Simulation summary

* amorphous InGaZnO4 (cooled at 270 K/ps), Ga atom (bonded to 4 O; 3.80 Å from the defect) at an O vacancy (charge 0; the missing O was bonded to 2 In, 1 Ga and 1 Zn; nearest metals Ga at 1.6 Å, In at 1.9 Å, Zn at 2.0 Å, In at 2.3 Å and In at 3.6 Å): r²SCAN (remark: such values missed their lab check; a learned potential made the glass) quadrupole coupling C_Q of ⁷¹Ga 12.2 MHz, field-gradient asymmetry η 0.75